DFT results

diffusive transport of tungsten along the Σ3[1-10](111) symmetric tilt GB in iridium (fcc) by r²SCAN (remark: this method missed its lab check) -> segregation energy relative to the most stable site in bulk Ir (negative = favourable) -0.08 eV